DFT results

Calculations on monoclinic Nb<sub>2</sub>CuSe<sub>4</sub>S<sub>2</sub> (C2/m, #12) with r2SCAN+rVV10 yield a mean Bader basin volume (Cu) of 13.2 Å³, a mean Bader basin volume (Nb) of 12.7 Å³, a mean Bader basin volume (Se) of 25.8 Å³ and a mean Bader basin volume (S) of 23.6 Å³.
With r2SCAN+rVV10, we obtain for C13H7CdNO5 (P-1) an elastic constant (C44) of 23.3 GPa, an elastic constant (C55) of 16.0 GPa, an elastic constant (C66) of 21.5 GPa, an elastic constant (C14) of -20.3 GPa, an elastic constant (C15) of 12.9 GPa and an elastic constant (C16) of -16.3 GPa.
With r2SCAN, we obtain for tetragonal GaTa<sub>5</sub>Si<sub>2</sub> (I4/mcm, #140) an absorption of a small sphere in water (400 to 700 nm) of 13 μm²/μm³ and an absorption of a small sphere in water (700 to 1350 nm) of 4.7 μm²/μm³.
With r2SCAN, we obtain for triclinic RuZr<sub>6</sub>N (P-1, #2) an interband ε2 (3 eV) of 17 and an interband ε2 (5 eV) of 8.1.
Calculations on hexagonal osmium (P6<sub>3</sub>/mmc, #194) with r2SCAN yield a mean Bader charge (Os) of 0.00 e.
With r2SCAN+U, we obtain for CuSe2O5 (P21/c) a mean Bader basin volume (Cu) of 9.9 Å³, a mean Bader basin volume (Se) of 15.6 Å³ and a mean Bader basin volume (O) of 14.2 Å³.
With r2SCAN+rVV10, we obtain for Na8Sb2S (C2/m) a mean electron effective mass of 0.16 electron masses.
With r2SCAN, we obtain for monoclinic HfNa<sub>5</sub>As<sub>3</sub> (P2<sub>1</sub>/c, #14) a field gradient Vzz (Hf) of 16.6 ×10²¹ V/m², a field gradient's asymmetry (Hf) of 0.12, a quadrupole coupling size (Hf) of 1351 MHz and a highest NQR line (Hf) of 289 MHz.
Calculations on hexagonal cesium auride oxide (P6<sub>3</sub>/mmc, #194) with r2SCAN+rVV10 yield a field gradient Vzz (Cs) of 9.94 ×10²¹ V/m², a field gradient's asymmetry (Cs) of 0.38, a quadrupole coupling size (Cs) of 0.824 MHz, a highest NQR line (Cs) of 0.174 MHz, a field gradient Vzz (O) of -1.54 ×10²¹ V/m² and a field gradient's asymmetry (O) of 0.00.
With r2SCAN, we obtain for orthorhombic RhPdCuSe<sub>4</sub> (Imma, #74) a states at the Fermi level per eV per atom of its element (Cu 3d) of 0.29, a states at the Fermi level per eV per atom of its element (Pd 4d) of 0.16, a states at the Fermi level per eV per atom of its element (Rh 4d) of 0.17 and a states at the Fermi level per eV per atom of its element (Se 4p) of 0.37.
With HSE06, we obtain for AgIrF6 (I-4m2) a calculated least direct gap of 2.10 eV.
With r2SCAN+rVV10, we obtain for Ag2IBr (I-42d) a nearest neighbours (Ag–Br) of 2.70 Å and a nearest neighbours (Ag–I) of 2.81 Å.
Calculations on trigonal Ir<sub>3</sub>Si<sub>2</sub> (P-3m1, #164) with r2SCAN yield an electrons per atom (filled shells, Ir 5d) of 8.1, a band centre from the Fermi level (filled shells, Ir 5d) of -3.58 eV, an electrons per atom (filled shells, Si 3p) of 2.7 and a band centre from the Fermi level (filled shells, Si 3p) of -5.45 eV.
Calculations on BiVSbO6 (C2/c) with r2SCAN+U shifted to the HSE06 gap yield a refractive index at 589 nm (at 40° from c) of 2.28, a refractive index at 589 nm (along b) of 2.38 and a refractive index at 589 nm (at 41° from a) of 2.41.
With r2SCAN, we obtain for monoclinic Bi<sub>2</sub>Pd<sub>3</sub>S<sub>2</sub> (C2/m, #12) an absorption of a small sphere in water (400 to 700 nm) of 16 μm²/μm³ and an absorption of a small sphere in water (700 to 1350 nm) of 5.5 μm²/μm³.
Calculations on Ca2AgGa5 (Cmcm) with r2SCAN yield an interband ε2 (0.5 eV) of 47, an interband ε2 (0.75 eV) of 52, an interband ε2 (1 eV) of 44, an interband ε2 (1.25 eV) of 31, an interband ε2 (1.5 eV) of 32 and an interband ε2 (2 eV) of 25.